DFT results

With r2SCAN+U, we obtain for orthorhombic Ca1 Fe1 Ni1 O9 P2 (Pnma) a cell volume per atom of 11.8 Å^3/atom.
With r²SCAN, we obtain for tetragonal Ag1 Pd12 Zr3 (P4/mmm) an average imaginary part of the interband relative permittivity (800–2500 nm) of 18.